Simulation summary

Ta₄NbW (space group C2/m, no. 12), +1.6% biaxial strain parallel to (010), zero out-of-plane strain
functional: PBEsol
near-Fermi-level density of states (DOS, window half-width ≈ 0.2 eV): 1.177 states/eV per atom
ΔE vs. the undeformed cell: 12.74 meV per atom
average in-plane normal stress (+ tensile, − compressive): 7.130 GPa

YTiSi (space group P4/nmm)
functional: vdW-DF-cx
near-Fermi-level density of states (DOS, window half-width ≈ 0.2 eV): 1.073 states/eV per atom

Y₂RuTe (space group R3̄m, no. 166)
functional: HSE06
near-Fermi-level density of states (DOS, window half-width ≈ 0.2 eV): 0.322 states/eV per atom

TiHfNiAu (space group P4mm, no. 99), lattice fixed to that of TiTaNiAu
functional: HSE06
near-Fermi-level density of states (DOS, window half-width ≈ 0.2 eV): 0.454 states/eV per atom
mean Fermi velocity ⟨vF⟩: 4.476 10⁵ m/s

Zr₂GaN (space group R3̄m, no. 166)
functional: PBEsol
near-Fermi-level density of states (DOS, window half-width ≈ 0.2 eV): 0.385 states/eV per atom
mean Fermi velocity ⟨vF⟩: 4.503 10⁵ m/s
arithmetic mean of the Voigt and Reuss shear moduli: 81.69 GPa
modulus of elasticity (Hill average): 208.1 GPa
elastic stiffness c11: 281.3 GPa
elastic stiffness c12: 77.05 GPa

CaSn2Sb (space group P4/mmm)
functional: r2SCAN+D3(BJ)
near-Fermi-level density of states (DOS, window half-width ≈ 0.2 eV): 0.475 states/eV per atom

MgCoB (space group P4/nmm)
functional: r²SCAN
near-Fermi-level density of states (DOS, window half-width ≈ 0.2 eV): 0.210 states/eV per atom
direction-averaged ωp: 3.956 eV
ħω_p,ab: 4.368 eV
ħω_p,c: 2.964 eV
direction-averaged ρλ: 19.15 10⁻¹⁶ Ω m²
resistivity–mean free path product in the basal plane: 16.56 10⁻¹⁶ Ω m²

ErZnAsO (space group R-3m)
functional: PBEsol
remark: doubtful
near-Fermi-level density of states (DOS, window half-width ≈ 0.2 eV): 1.450 states/eV per atom